compound & system & theory & remark & W 4f7/2 BE (vs. E$_F$, one-point calibration to experiment) [eV] & binding energy offset of the tungsten 4f7/2 photoemission peak from the substrate's own peak [eV] \\
\hline
clean W(110) & surface W atom (bonded to 10 W, and to W of the adsorbate; level with the adsorbate-free surface's top heavy atom; one of 2 alike) beside reacted WOCl4 (split into ClOW (on W) and 3 × Cl (on W)), adsorbed at an areal density of 0.88/nm² & RPBE ΔSCF on r2SCAN+rVV10 geometries & its lab check passed, but had no case like this; other products may be lower & 31.02 & -0.37 \\